Computed values

At the rVV10 level, Ti2GeAsTe2 [P-4m2] shows an enthalpy of formation of -0.51 eV atom⁻¹.

At the r²SCAN+SOC level, Ti3VC2N2 [Cmmm] shows a near-Fermi-level density of states (DOS, window half-width ≈ 0.2 eV) of 0.441 states/eV per atom.

According to evGW0@r²SCAN, ScGe2GaSeS4 [Cm] (with the lattice vectors of ScGe2SbSeS4) has a calculated Eg (direct) of 1.572 eV.

According to PET-MAD-S 1.6+D3(BJ) (machine-learned potential), La2SeF2Cl2 [R-3m] ([1-100] axis strained uniaxially by -2.4%) (remark: without LO-TO splitting) has a highest optical phonon frequency at Γ of 327 cm-1.

According to r²SCAN, YAl [Pm-3m] has a mean atomic volume of 23.4 A^3/atom.

According to HSE06, AuBO2 [Fmmm] (remark: without LO-TO splitting) has a highest optical phonon frequency at Γ of 1228 cm-1.

According to HSEsol, Mo2Co3Cu [R-3m] (remark: doubtful: the cells may be in different spin or electronic states, so their differences needn't come from the stated change) has a near-Fermi-level density of states (DOS, window half-width ≈ 0.2 eV) of 0.448 states/eV per atom.

At the PBEsol level, Sc2InYN4 [Cmmm] (remark: doubtful: two programs disagree under PBEsol) shows a mean high-frequency relative permittivity of 10.06 and a mean long-wavelength refractive index of 3.171.

At the r²SCAN level, FePb [Cmmm] shows a near-Fermi-level density of states (DOS, window half-width ≈ 0.4 eV) of 0.551 states/eV per atom, a spin polarization near the Fermi level of -25.43 %, a max. Γ phonon freq. (computed cell) of 224.6 cm-1 and a maximum spin magnetic moment on a single atom of 2.872 μB.

According to vdW-DF2, BaCuBi [P-6m2] has a lowest optical phonon frequency at Γ (imaginary shown as negative) of 56.05 cm-1.

At the r²SCAN level, Hf2AlSiGe [Imm2] shows a lowest optical phonon frequency at Γ (imaginary shown as negative) of 76.34 cm-1.

At the r²SCAN level, Ba3Sc2ZrS5O4 [P1] shows a mean separation ⟨d⟩ between sulfur and its 2 closest neighbors of 2.525 Å.